freestanding (101)-oriented tetragonal Hf$_{0.5}$Zr$_{0.5}$O$_2$ (P42/nmc) thin film with a thickness of 6 cation layers, indexed on a 3.6 × 3.6 × 5.2 Å cell, Hf and Zr in alternate planes, with 2 H2O taken up on each face, doped with 1 Ge for Hf per 45 Å² cell, dopants in the second cation layer at the face with the higher vacuum level before doping
functional: PBEsol on r2SCAN+rVV10 geometries
remark: not checked against measurements; sensitive to the arrangement of H
doping-induced change in the vacuum-level step (face with the higher undoped vacuum level minus face with the lower): -0.04 eV

Pca2_1 ZrO$_2$ (001) slab in vacuum (6 cation layers), c-axis polarization, 1×2 cell (53 Å²) containing 1 O vacancy and 2 Sm in place of Zr, the dopants in the outermost cation plane on the P− side, with 2 OH⁻ adsorbed on P+ and 2 H⁺ on P−
functional: LDA on r2SCAN+rVV10 geometries
remark: not checked against measurements; sensitive to the arrangement of H
change in the vacuum level difference across the slab relative to the undoped slab (positively polarised face minus negatively polarised face): -0.13 eV

a free-standing (111) film of 6 cation layers cut from polar orthorhombic (Pca21) HfO2, polar axis c, 1×2 cell, with 2 × (OH⁻ added on the positive face and H⁺ added on the negative face), doped with 1 Si for Hf per 90 Å² cell, dopants in the outermost cation layer at the polarization's negative face
functional: r2SCAN on r2SCAN+rVV10 geometries
remark: not checked against measurements; sensitive to the arrangement of H
change in the vacuum level difference across the slab relative to the undoped slab (positively polarised face minus negatively polarised face): -0.30 eV

Pca2_1 ZrO$_2$ (001) slab in vacuum (6 cation layers), polar axis along c, 1×2 cell of 53 Å² with 2 Nd on Zr sites in the middle layers, 1 O vacancy, and 2 each of OH⁻ added on the positive face and H⁺ on the negative face
functional: r2SCAN on r2SCAN+rVV10 geometries
remark: not checked against measurements; includes a rearrangement of a face; sensitive to the arrangement of H; its sign can depend on which middle layer the dopants took
change in the vacuum level difference across the slab relative to the undoped slab (positively polarised face minus negatively polarised face): -1.43 eV

Pca2_1 HfO$_2$ (111) slab in vacuum (6 cation layers), c-polarized, +P face with 1 extra OH⁻ and −P face with 1 extra H⁺, doped 2 Gd for Hf with 1 O vacancy per 45 Å² cell, dopants central
functional: r2SCAN on r2SCAN+rVV10 geometries
remark: not checked against measurements; the doped film is only metastable; sensitive to the arrangement of H; its sign can depend on which middle layer the dopants took
change in the vacuum level difference across the slab relative to the undoped slab (positively polarised face minus negatively polarised face): 0.04 eV

Pca2_1 ZrO$_2$ (111) slab in vacuum (6 cation layers), polar axis c, with 1 × (OH⁻ added on the positive face and H⁺ added on the negative face), doped with 2 N for O and 1 O vacancy per 46 Å² cell, dopants in the middle layers
functional: PBEsol on r2SCAN+rVV10 geometries
remark: not checked against measurements; the doped film is only metastable; sensitive to the arrangement of H; its sign can depend on which middle layer the dopants took
change in the vacuum level difference across the slab relative to the undoped slab (positively polarised face minus negatively polarised face): 0.16 eV